Crystal & System & Theory & Remark & Result \\
\hline
fragmentation of adsorbed SiFCH3 into CH3 and SiF adspecies on Si-terminated CoSi2(111) & - & r2SCAN+rVV10//rev-vdW-DF2 & not checked against measurements & ΔE of reaction with adsorbates at infinite separation -0.05 eV \\
amorphous HfO2 with 6.7 OH per nm² & reaction O-[C4H12NSi]* + MoCl5 → O-MoCl4* + [C4H12NSi]Cl at a full inhibitor layer of bis(dimethylamino)dimethylsilane (bound by SiMe2(NMe2)2 + H* → SiC4H12N* + C2H7N; 1.7 per nm²), 1.19 nm² cell & rev-vdW-DF2//r2SCAN+rVV10 & not checked against measurements; one patch of a glass that a learned potential made; other bonds change too & energy of the adsorbed products relative to the separated reactants -1.00 eV; reaction energy including product desorption, relative to the separated reactants -0.35 eV \\
amorphous Al2O3 (7.2 OH/nm²) after the reaction Mo(C6H6)2 → Mo(C6H6)* + C6H6 & reaction Mo(C6H6)* + H2 → Mo(H2)* + C6H6 (with the co-reactant's H-H bond parted), 1.11 nm² surface unit cell & HSE06-D3(BJ)//r2SCAN+rVV10 & not checked against measurements; its electronic state is in doubt; one patch of a glass that a learned potential made; the adsorbed product is no minimum; the precursor's own reaction is doubtful; the slab has a lower form & energy of the adsorbed products relative to the separated reactants 0.14 eV; desorption energy E_des of the gas-phase product 0.85 eV \\
bare TiN(100) slab & reaction AlMe2(OiPr) → AlMe(OiPr)* + Me* (AlMe2(OiPr) = isopropoxodimethylaluminium), 1.16 nm² surface unit cell & optB88-vdW//r2SCAN+rVV10 & not checked against measurements & energy of the adsorbed products relative to the separated reactants -1.31 eV \\
CF2(a) → CF(a) + F(a) on the Ru(0001) surface with a preadsorbed carbon density of 3.9 atoms/nm² & 1.02 nm² surface supercell & optB88-vdW//rev-vdW-DF2 & not checked against measurements; the search may have missed a lower arrangement of the layer & ΔE of reaction with adsorbates at infinite separation -0.60 eV \\
cyclo[CH(SiCl)CHCHCHCH](ads) → cyclo[CH(Si)CHCHCHCH](ads) + Cl(ads) on the Si-terminated (111) surface of C54-TiSi2 & - & rev-vdW-DF2 & not checked against measurements & ΔE of reaction with adsorbates at infinite separation 0.13 eV \\
the reaction NiCp2* → Ni(cyclo[CCHCHCHCH])(Cp)* + H* on Si-terminated NiSi2(111) & - & r2SCAN+rVV10//rev-vdW-DF2 & this method puts whole depositions too far uphill & ΔE of reaction with adsorbates at infinite separation -1.10 eV \\
bare Mo(110) & reaction MoCl5 → MoCl4* + Cl* at a full inhibitor layer of acetone (bound by acetone → C3H5O* + ½ H2; 4.6 per nm²), 1.54 nm² cell & optB88-vdW//r2SCAN+rVV10 & not checked against measurements; the inhibitors move aside, over an unknown barrier & energy of the adsorbed products relative to the separated reactants -1.63 eV \\
non-crystalline Si3N4 with 4.3 surface NH2 and 4.3 surface NH per square nanometer & reaction [C4H8O]* + Ru(dmbd)(CO)3 → [C4H8O]Ru(dmbd)(CO)2* + CO (Ru(dmbd)(CO)3 = tricarbonyl(2,3-dimethylbutadiene)ruthenium) at a full inhibitor layer of butanal (bound by butanal → C4H8O*; 0.9 per nm²), 1.16 nm² surface unit cell & r2SCAN+rVV10 & not checked against measurements; a spectator ligand has slipped on or left its metal; its edge-sharing tetrahedra may be unusually reactive; one patch of a glass that a learned potential made; the slab has a lower form & energy of the adsorbed products relative to the separated reactants 1.78 eV; reaction energy including product desorption, relative to the separated reactants 2.00 eV \\
CH3CHCHC(a) → CH3CCHC(a) + H(a) on CoSi(100)-Co/Si & - & optB88-vdW//rev-vdW-DF2 & not checked against measurements & ΔE of reaction with adsorbates at infinite separation 0.29 eV \\
AlF2I_ads → AlFI_ads + F_ads on aluminum-terminated Al3Ta(110) & - & r2SCAN+rVV10//rev-vdW-DF2 & this method puts whole depositions too far uphill & ΔE of reaction with adsorbates at infinite separation 0.88 eV \\
the reaction Al(C2H5)Cl* → Al(C2H5)* + Cl* on Al/Co-terminated CoAl(110) & - & RPBE//rev-vdW-DF2 & this method puts whole depositions too far uphill & ΔE of reaction with adsorbates at infinite separation -0.20 eV \\